Within r2SCAN+rVV10, Bi₃GaTe₆ (space group P3m1, no. 156) is found to have a ΔEf of -0.27 eV atom⁻¹.
Within r²SCAN, a (01-12)-oriented surface of NaFeO₂ (space group R32, no. 155) is found to have a surface energy γ of 0.74 J m-2.